* ferroelectric orthorhombic HfO2, Ti dopant on a Hf site, global-minimum configuration found for each charge state: HSE06 (remark: not checked against measurements) lowest eigenvalue of the elastic dipole tensor in charge state 0 (positive for lattice expansion) -7.9 eV, P2 (q = 0), elastic dipole tensor eigenvalue with P1 ≤ P2 ≤ P3 (positive for expansion) -5.5 eV, largest principal value of the elastic dipole tensor in charge state 0 (positive for lattice expansion) -2.1 eV